Simulation summary

formula, symmetry, case, theory, result
Cs1 F4 K1 O2 W1, Cm, "(001) biaxial strain, ε = -1.5%", r²SCAN, static permittivity 8.0
bismuth indate (BiInO3), R3c, -, HSE, calculated smallest direct gap 4.415 eV